## zinc-blende gallium arsenide (F-43m), (Si(As)–V(As)) defect complex, defect charge +2, Cs point symmetry
RPBE at r2SCAN's lattice results
average Si–Ga bond length (4 bonds of the defect Si, 64-site supercell, single k-point): 2.361 Å